Calculated properties

When the (001) facet of MgGa₂V₃O₈ (No. 12) (Mg-terminated, with Ga beneath, from the bulk band edges) is calculated with hybrid DFT (HSE06), the electron affinity χ is 2.78 eV. We ran hybrid DFT (HSE06) on a bromine-for-sulfur substitution in Nd₁₀S₁₉ (No. 86) (site 2a at 0.25 0.25 0.25) (remark: 4f levels left out) and found that its (+/0) charge transition level above the VBM is 1.17 eV and its (+/0) charge transition level below the CBM is 0.02 eV. We ran DFT (r2SCAN) on the (001) facet of perovskite YGaO₃ (No. 62) (O-terminated, with 2 O and Y beneath) and found that its offset of occupied surface levels above the VB edge is 0.11 eV, its bulk CBM minus lowest unoccupied surface-state energy is 1.55 eV and its half the trace of the surface stress tensor (tensile positive) is 4.4 N/m. We ran hybrid DFT (HSE06) on W on Ta's site in Bi7Ta3O18 (P1) (site 1a at 0.83 0.65 0.79) and found that its (+/0) charge transition level above the VBM is 2.81 eV, its (+/0) charge transition level below the CBM is 0.86 eV, its (0/−) charge transition level above the VBM is 3.43 eV and its (0/−) charge transition level below the CBM is 0.23 eV. When the (111) surface of SrBiSe2F (P4/nmm) (ending in half a plane of F over Se, from the bulk band edges) is calculated with hybrid DFT (HSE06), the valence band maximum below the vacuum level is 5.27 eV. We ran DD-RSH-CAM on a palladium vacancy in PdGeSeS₂ (No. 12) (remark: further charges may be stable) and found that its (+/0) charge transition level above the VBM is 0.51 eV, its (+/0) charge transition level below the CBM is 1.96 eV, its (0/−) charge transition level above the VBM is 1.14 eV, its (0/−) charge transition level below the CBM is 1.34 eV, its (−/2−) charge transition level above the VBM is 1.53 eV and its (−/2−) charge transition level below the CBM is 0.95 eV. We ran hybrid DFT (HSE06) on a copper vacancy in Cu₂CdGeSe₃S (No. 8) and found that its (0/−) charge transition level above the VBM is 0.04 eV and its (0/−) charge transition level below the CBM is 0.98 eV. When the (001) facet of ZnC₂O₄ (No. 14) (O-terminated, with O and C beneath) is calculated with DFT (r2SCAN), the specific surface energy is 0.24 J/m2.